formula; symmetry; case; method; remark; surface energy [J/m2]; measured
α-MgH2; P42/mnm; (001) surface, 15.0 Å film; rev-vdW-DF2; doubtful: it includes the strain energy of another functional's geometry; 0.82; -
orthorhombic ordered AlP0.5As0.5(100) surface; Pmn21; 7.9 Å thick film; rSCAN; doubtful: it includes the strain energy of another functional's geometry; 0.92; -
hexagonal ordered Ta0.5Nb0.5C(11-20) surface; P-6m2; 5.5 Å thick film; MACE-MPA-0 (machine-learned potential); -; 2.32; -
Ba2CdAs2; Cmc21; (100) surface, 9.1 Å film; PBE+D3; doubtful: it includes the strain energy of another functional's geometry; 0.87; -
hexagonal C2SiTi(11-20) surface; P63mc; 4.8 Å thick film; SevenNet-0 (machine-learned potential); -; 2.39; -
NaCuO2; C2/m; (100) surface, 8.6 Å film; PBEsol+U; doubtful: it includes the strain energy of another functional's geometry; 0.28; -
In2GaAl2Sb5; R3m; (11-20) surface, 6.8 Å film; PBE; -; 0.44; -
beta-cobalt metal(111) surface; -; 10.0 Å thick film; EAM (force field); -; 2.33; Co (Fm-3m): mean surface energy 1.95 J/m² (solid-vapour, near melting point)
orthorhombic AsGa2InP2(010) surface; Imm2; 4.0 Å thick film; PET-MAD-S 1.6 (machine-learned potential); -; 0.59; -
Pb5SSe2Te2; R3m; (010) surface, 4.4 Å film; PBEsol; -; 0.26; -
orthorhombic PtNiSi2 (platinum nickel silicide); Pmn21; (100) facet, 7.0 Å thick film; LDA; doubtful: it includes the strain energy of another functional's geometry; 1.95; -
rhombohedral MgInAlO4 (magnesium indium aluminum oxide); R3m; (11-20) facet, 6.6 Å thick film; PBEsol; -; 1.28; -
hexagonal ZrN (zirconium(III) nitride); P63/mmc; (10-10) facet, 11.0 Å thick film; r²SCAN; doubtful: it includes the strain energy of another functional's geometry; 2.21; -
cubic In (indium metal); Im-3m; (111) facet, 9.9 Å thick film; r²SCAN+rVV10; doubtful: it includes the strain energy of another functional's geometry; 0.43; In (I4/mmm): mean surface energy 0.63 J/m² (generally measured just below the melting point)
hexagonal intermetallic YGa3(0001) surface; P63/mmc; 6.8 Å thick film; PET-MAD-S 1.6 (machine-learned potential); -; 0.94; -
orthorhombic ordered AlSe0.5S0.5(100) surface; Pmn21; 7.5 Å thick film; r²SCAN; doubtful: it includes the strain energy of another functional's geometry; 0.63; -
CoNiSi2; Pmn21; (100) surface, 9.4 Å film; LDA; doubtful: it includes the strain energy of another functional's geometry; 2.55; -
Sb4Se3Te3; P-1; (110) surface, 14.0 Å film; r²SCAN+rVV10; doubtful: it includes the strain energy of another functional's geometry; 0.35; -
monoclinic GeMoSi5W2(010) surface; Cm; 9.1 Å thick film; PET-OMAD-S (machine-learned potential); -; 2.09; -
beta-trisilicon tetranitride(0001) surface; -; 4.4 Å thick film; LDA; doubtful: it includes the strain energy of another functional's geometry; 3.24; Si3N4 (phase not stated): mean surface energy 1.8 J/m² (clean powder)
tetragonal intermetallic PdPb2(101) surface; I4/mcm; 4.5 Å thick film; PET-MAD-S 1.6 (machine-learned potential); -; 0.55; -
orthorhombic ordered Zr0.5Ti0.5Si(010) surface; Pmn21; 6.7 Å thick film; MACE-MPA-0 (machine-learned potential); -; 2.21; -
hexagonal KMgAs (potassium magnesium arsenide); P63mc; (11-20) facet, 8.9 Å thick film; PET-OMat-S (machine-learned potential); -; 0.28; -
rhombohedral C3Ge5Si2(11-20) surface; R3m; 6.9 Å thick film; r²SCAN; doubtful: it includes the strain energy of another functional's geometry; 0.81; -